Computed values

| Crystal | Case | Functional | Remark | Result |
|---|---|---|---|---|
| SiH₃Cl* → SiH₂Cl* + H* on a CoSi(100) slab (Co/Si-terminated) with a preadsorbed Cp coverage of 1.9 nm⁻² | 1.56 nm² of surface per periodic cell | rev-vdW-DF2 | this method missed its lab check on clean surfaces' barriers | reverse activation energy relative to the separately adsorbed products 0.58 eV; saddle-point energy with respect to the gaseous reactant -1.22 eV |
| formation of 2 SiH₃* from Si₂H₆* on Ru(0001) with acac preadsorbed at an areal density of 1.9 nm⁻² | 1.59 nm² cell, acac: acetylacetonate | r²SCAN+rVV10//rev-vdW-DF2 | the same calculation in rev-vdW-DF2 missed its lab check on clean surfaces' barriers; a bond is so stretched that an adsorbate may be little more than its pieces; the barrier may be too high, as the path starts above the reactants' lowest state; an earlier saddle may be higher | reverse activation energy relative to the separately adsorbed products 1.20 eV |
| SiH₃CH₃* → SiH₂CH₃* + H* on I-precovered, Si-terminated NbSi₂(101̄2) (5.2 I/nm²) | 1.53 nm² of surface per periodic cell | r²SCAN+rVV10//rev-vdW-DF2 | the same calculation in rev-vdW-DF2 missed its lab check on clean surfaces' barriers; the layer rearranges into a higher form than its reference, and a lower one may exist; the surface itself rearranges | reverse activation energy relative to the separately adsorbed products 0.57 eV |
| elementary step CH₃CHCH₂* → CH₂CHCH₂* + H* on CoAl(110) (Al/Co termination, AlCl precoverage 6.6 nm⁻²) | 0.91 nm² of surface per periodic cell | rev-vdW-DF2 | this method missed its lab check on clean surfaces' barriers; an adsorbed state may be short-lived; the layer rearranges into a higher form than its reference, and a lower one may exist | reverse activation energy relative to the separately adsorbed products 0.94 eV |
| the reaction Si2H6* → 2 SiH3* on Mo(321) precovered with 3.6 N(CH3)2 per nm² | 1.11 nm² cell | r²SCAN+rVV10//rev-vdW-DF2 | the same calculation in rev-vdW-DF2 missed its lab check on clean surfaces' barriers; an adsorbed state may be short-lived; the layer rearranges into a higher form than its reference, and a lower one may exist; getting through the layer probably has a higher barrier; only an estimate, as no saddle converged; the top lies below the separated reactants or products | reverse activation energy relative to the separately adsorbed products 3.40 eV |
| the reaction CH3CH2OH* → CH3CHOH* + H* on Rh(111) precovered with 1.9 (Cp) per nm² | 1.57 nm² cell | RPBE//rev-vdW-DF2 | - | reverse activation energy relative to the separately adsorbed products 0.56 eV |
| reaction CO* → C* + O* on Si-terminated tetragonal WSi2(112) precovered with 14.5 Si per nm² | 1.24 nm² of surface per periodic cell | rev-vdW-DF2 | this method missed its lab check on clean surfaces' barriers; the surface itself rearranges; the layer rearranges into a lower form than its reference; an adsorbed state may be short-lived; the search may have missed a lower arrangement of the layer | reverse activation energy relative to the separately adsorbed products 2.55 eV |
| the reaction SiH3Cl* → SiH2Cl* + H* on Ru/Si-terminated CsCl-type RuSi(110) precovered with 3.1 PF3 per nm² | 0.97 nm² cell | optB88-vdW//rev-vdW-DF2 | the same calculation in rev-vdW-DF2 missed its lab check on clean surfaces' barriers | reverse activation energy relative to the separately adsorbed products 0.45 eV; saddle-point energy with respect to the gaseous reactant -0.94 eV; change in transition-state energy from the clean surface, with both energies relative to the gas 0.22 eV |